At the HSE06 ΔSCF on r²SCAN+rVV10 geometries level, a surface Zn atom (bonded to 3 O, and to N of the adsorbate; 1.0 Å below the adsorbate-free surface's top heavy atom) beside intact adsorbed SiMe2(NMe2)2 on a-InGaZnO4 (6.9 OH/nm²) (surface coverage 0.86 nm⁻²) (remark: its lab check passed, but had no case like this; one small patch, and a learned potential made the glass; the surface is metastable, as it has a lower form; its calibration, in a metal, may not carry over; a bond of the surface opens) shows a core-level Zn 2p3/2 binding energy (from the vacuum level of the adsorbate-free surface, calibrated to one measured line) of 1025.93 eV.
According to r²SCAN ΔSCF on r²SCAN+rVV10 geometries, a surface Zn atom (bonded to 3 O, and to Cl of the adsorbate; level with the adsorbate-free surface's top heavy atom; one of 2 alike) beside the adsorbed product of the step MoO2Cl2 → MoO2Cl* + Cl* on bare (10-10) facet of hexagonal wurtzite ZnO (surface coverage 0.75 nm⁻²) (remark: its lab check passed, but had no case like this; its calibration, in a metal, may not carry over; the product may have lower forms) has a core-level Zn 2p3/2 binding energy (from the vacuum level of the adsorbate-free surface, calibrated to one measured line) of 1026.97 eV.